First-principles data

Y5BiSb4 (R-3m)
functional: r2SCAN+rVV10
mean Bader basin volume (Y): 16.9 Å³
mean Bader basin volume (Bi): 43.9 Å³
mean Bader basin volume (Sb): 42.5 Å³